ZrSc (Pmmn) / r²SCAN / shortest Zr–Zr bond length 3.16 angstrom / NN Sc–Zr separation 3.17 angstrom
TaZr3Ca4N8 (R-3m) / r²SCAN / NN Ta–N separation 2.18 angstrom / NN Zr–N separation 2.24 angstrom / NN Ca–N separation 2.45 angstrom
SnCu8Mg3 (R3m) / r²SCAN / shortest Cu–Cu bond length 2.45 angstrom / NN Mg–Cu separation 2.86 angstrom / NN Cu–Sn separation 2.89 angstrom
CrAg2F7 (C2/c) / r²SCAN+U / NN Cr–F separation 1.86 angstrom / NN Ag–F separation 2.18 angstrom